Computed values

Within rev-vdW-DF2//r²SCAN+rVV10, the reaction Si-H* + Hf(OiPr)4 → Si-Hf(OiPr)3* + iPrOH (Hf(OiPr)4 = tetraisopropoxohafnium) on H/Si(100)-(2×1) at one H per dimer atom (2.36 nm² supercell) (remark: not checked against measurements) is found to have a reaction energy with the products still adsorbed, referenced to the separated reactants of 0.06 eV, an energy of the separated products relative to the separated reactants of 0.49 eV and an energy required to desorb the gaseous product of 0.43 eV.

Within optB88-vdW//r²SCAN+rVV10, the reaction HfCl4 → HfCl3* + Cl* at a full inhibitor layer of (dimethylamino)trimethylsilane (bound by SiMe3(NMe2) + H* → SiC3H9* + C2H7N; 2.8 per nm²) on wurtzite CoO(0001) with 5.7 bridging OH per nm² (a model of cobalt's native oxide) (1.40 nm² cell) (remark: not checked against measurements; a product has no bond to the surface, and might desorb; a surface atom is drawn up, over an unknown barrier; this method nearly closes the oxide's gap) is found to have a reaction energy with the products still adsorbed, referenced to the separated reactants of -0.37 eV.